| Compound | Symmetry | System | Method | Remark | Total magnetic moment per atom [μB/atom] |
|---|---|---|---|---|---|
| CeOF | P4/nmm | - | PBEsol+SOC | - | 0.26 |
| LaNi$_7$O$_{12}$ | No. 204 | pressurized to 6 GPa | DFT-HSE06 | - | 0.35 |
| InMg$_2$MoO$_6$ | No. 146 | (0001) in-plane biaxial strain of +1% | MS1 | - | 0.10 |
| BiLiMn | No. 129 | - | TPSSh | - | 0.00 |
| F7KTi2 | Cmmm, No. 65 | - | MGGAC | - | 0.20 |
| MnNaO$_2$ | No. 13 | [001] axis strained uniaxially by +1.5% | DFT-r2SCAN | - | 0.00 |
| Mn3AsCl2Br | Pm | -1.5% biaxial strain in the (010) plane | DFT (LDA) | - | 2.05 |
| SrLaVO4 | Cmmm | - | DFT-PBEsol | - | 0.26 |
| Co5Al4 | I4/mmm | - | DFT-r2SCAN | doubtful: the cells may be in different spin or electronic states, so their differences needn't come from the stated change | 0.72 |
| B$_4$CoFeNi$_6$ | No. 38 | pressurized to 8 GPa | DFT-r2SCAN | - | 0.37 |
| Na$_3$Se$_4$V | No. 44 | in the Ag$_3$VSe$_4$ lattice | vdW-DF-cx | - | 0.01 |
| Al$_5$CoNi$_4$ | No. 156 | pressurized to 2 GPa | DFT-r2SCAN | - | 0.20 |
| Ga$_2$Mn$_2$S$_5$ | No. 164 | magnetic moments reversed on every other (11$\bar{2}$0) plane | rev-vdW-DF2 | - | 0.00 |
| Zr3CrAl2C2 | P3m1 | - | HSEsol | - | 0.27 |
| Fe3CoPt4Ni4 | Pmm2 | - | DFT-PBEsol | - | 1.20 |
| BMnPb | No. 11 | 90-degree spiral spin configuration | DFT-r2SCAN | - | 0.00 |